Computed values

formula  space group  case  method  remark  result
O3 Rb2 Sn2  R-3m, rhombohedral  (0001) plane strained biaxially by +0.5%  AM05  doubtful: the differences between the cells may be largely numerical noise or rounding  directionally averaged hole effective mass (harmonic mean) 0.253 m_e
Hf1 Ni2 Si4 Zr1  Pm, monoclinic  (001) plane strained biaxially by -1.5%  LDA  -  distance from Ni to its farthest first-shell neighbor 2.596 Å; (001) out-of-plane strain 1.722 %
Cl3 Cr1  -  freestanding sheet, isotropic in-plane strain of +3%  PBEsol  -  theoretical VBM–CBM gap 1.61 eV
Al1 Ba1 Sn1  P-6m2, hexagonal  -  PBEsol  -  elastic tensor component C<sub>13</sub> 19.93 GPa; elastic tensor component C<sub>33</sub> 54.74 GPa; elastic tensor component C<sub>44</sub> 31.04 GPa; Hill-averaged Poisson ratio 0.206; polycrystalline longitudinal sound velocity 4.026 km/s; polycrystalline shear wave velocity 2.449 km/s
Mo3 N4 Ta3  P4mm, tetragonal  applied [110]–[001] shear of +2.25%  PBE  -  ΔE vs. the undeformed cell 2.458 meV per atom; shear stress σ<sub>s</sub> 2.990 GPa
Al8 Bi3 P2 Sb3  P3m1, trigonal  -  r2SCAN  -  enthalpy of formation -0.19 eV/atom
O5 Sn1 W1  Pmn2<sub>1</sub>, orthorhombic  -  HSE06@PBE  -  theoretical VBM–CBM gap 2.54 eV
Co1 Rh1  R-3m, rhombohedral  -  PW91  -  magnetic moment per atom 1.09 μB per atom